| Compound | Symmetry | Functional | Highest principal refractive index n_max (1310 nm) |
|---|---|---|---|
| MgAs2Se4 | C2/m | r2SCAN with the gap of HSE06, with independent particles | 3.45 |
| tetragonal CuGaAl₄Se₈ | P4̄2m | r2SCAN with the gap of HSE06, with independent particles | 2.50 |
| monoclinic YSb₃Se₆ | Pm | r2SCAN with the gap of HSE06, with independent particles | 3.87 |
| rhombohedral ScIn₃S₆ | R3 | r2SCAN with the gap of HSE06, with independent particles | 2.77 |
| orthorhombic YSbSe₃ | Pnma | r2SCAN with the gap of HSE06, with independent particles | 3.58 |